Calculated properties

Task: estimate the GGA-PBEsol result for monoclinic MnVAs2Br2 (Pm, no. 6).
Answer: E_f -0.31 eV/atom

Q: What does GGA-PBE give for hexagonal La5CoSb3 (P63/mcm, no. 193)?
A: The E_f is -0.87 eV/atom.